{"formula": "interstitial H near the interface of SiO2 on relaxed Si0.25Ge0.75(001)", "case": "8.6 Å into the Si0.25Ge0.75 from interface 1, bonded to 1 Ge + 1 Si at charge +1, bonded to 1 Si at charge -1, Fermi level at the VBM of Si0.25Ge0.75, against H2 molecules", "xc": "DFT-HSE06", "remark": "one site in one model; not checked against measurements", "formation energy of the +1 charge state [eV]": 1.14, "formation energy of the 0 charge state [eV]": 1.75, "formation energy of the -1 charge state [eV]": 1.80}
{"formula": "SiH2I adsorbed on Si-terminated MnP-type RhSi(011) (axes b < a < c) precovered with 4.4 CH2CHCH2 per nm²", "case": "1.58 nm² cell", "xc": "rev-vdW-DF2", "remark": "this method missed its lab check on clean surfaces; the layer rearranges into a higher form than its reference, and a lower one may exist", "formation energy relative to SiH4(g), HI(g) and H2(g) [eV]": -1.26, "ΔE_ads relative to the clean surface (positive = weaker adsorption) [eV]": 1.05}
{"formula": "Pt(PF3)2 adsorbate on the Si-terminated (011) surface of PtSi (axis setting b < a < c) precovered with 10.1 Si atoms per nm²", "case": "1.58 nm² cell", "xc": "rev-vdW-DF2", "remark": "this method missed its lab check on clean surfaces", "formation energy relative to Pt(s), HF(g), PH3(g) and H2(g) [eV]": -5.50, "ΔE_ads relative to the clean surface (positive = weaker adsorption) [eV]": -0.24}
{"formula": "Sn on Ga's site near the interface of amorphous SiO2 on amorphous InGaZnO4 (model 2)", "case": "4.8 Å into the amorphous InGaZnO4 from interface 1, at a site bonded to 5 O, Fermi level at the VBM of amorphous InGaZnO4, against grey Sn and α-Ga", "xc": "DFT-HSE06", "remark": "one site in one model; a hybrid's energy for a metal is a doubtful reference; not checked against measurements", "formation energy of the +1 charge state [eV]": -1.24}